1. C on As's site with added H near the interface of Al2O3 on As-terminated In0.5Ga0.5As(001), in the In0.5Ga0.5As, 3.8 Å away from interface 1 with Al2O3, top (001) face, arsenic termination: DFT-HSE06 (remark: one site in one model; one charge is only metastable; this method missed its lab check) transition level above valence band of In0.5Ga0.5As (0/-1) 1.12 eV, transition level above valence band of In0.5Ga0.5As (0/-2) 1.00 eV, transition level above valence band of In0.5Ga0.5As (-1/-2) 0.88 eV